Calculated properties

rhombohedral SnSc$_2$BaO$_6$ [R32, rhombohedral], at 8 GPa; PET-OMat-S (machine-learned potential); volume: 13.1 Å³ per atom